Calculated properties

Q: What does r2SCAN+rVV10 give for Gd2PI2 in P-3m1 (orbitals: Gd I P)?
A: The calculated energy gap of a single layer in vacuum is 0.00 eV.